Calculated properties

amorphous SiO2 with 4.1 OH/nm², SnCl4 adsorbed, 1.45 nm² of surface per supercell by transition-state theory on HSE06-D3(BJ)//r2SCAN+rVV10 (remark: not checked against measurements; one patch of a glass that a learned potential made; the slab has a lower form) -> Arrhenius activation energy of molecular desorption (250 °C) 0.72 eV, log10 of the rate constant of molecular desorption in s⁻¹ (150 °C) 7.6, log10 of the rate constant of molecular desorption in s⁻¹ (250 °C) 9.3, log10 of the rate constant of molecular desorption in s⁻¹ (350 °C) 10.4, log10 of the rate constant of molecular desorption in s⁻¹ (450 °C) 11.2